Calculated properties

Cd4SSe2Te (Pm), As substituting for Se (site 2 of 2), under +2.25% of biaxial strain in the (010) plane ({11-20} on the underlying hexagonal axes), 25% As by DFT (PBEsol) => a-axis length 7.214 Å, cell length b 4.137 Å, c 7.662 Å, average distance from the dopant site to its 4 nearest neighbors 2.580 Å, volume change per atom -2.197 %